DFT results

According to r2SCAN+rVV10, a gain peak (mostly the symmetric Si-H stretch of SiH3 bonded to Si) in the infrared difference spectrum (after less before, reacting groups only, field normal to the surface, 20 cm-1 line width) of the step SiH3Cl(g) → SiH3* + Cl* (at two bonded surface atoms (bare Si and bare Si)) on otherwise hydrogen-terminated Si(110) surface (lateral cell size 1.3 nm²) (remark: not checked against measurements; this method's intensities are noisy on Si and Ge, and weak ones by twofold or more; the product may have lower forms) has a height-matched single-line IR intensity gained per simulation cell of 18 km/mol.
According to r2SCAN+rVV10, a gain peak (mostly the O-H stretch of hydrogen-bonded OH bonded to Si; the lower in wavenumber of 2 such) in the infrared difference spectrum (after less before, reacting groups only, field normal to the surface, 20 cm-1 line width) of the step O-SiH2I* + H2O → O-SiH2(OH)* + HI (earlier: SiH2I2 binds at O-H and loses I as HI) on α-cristobalite SiO2(101) with 4.9 single silanols per nm² (1.6 nm² cell) (remark: not checked against measurements; the product may have lower forms) has a height-matched single-line IR intensity gained per simulation cell of 160 km/mol.